When Ba2LiO4Sc (space group No. 123) ((001)-plane biaxial strain: +1%) is calculated with PBEsol, the strain perpendicular to the (001) plane is -0.452 %.
We ran PBE on Al2MnNi (space group No. 123) ((100)-plane biaxial strain: -1.5%) and found that its volume is 12.4 Å³/atom.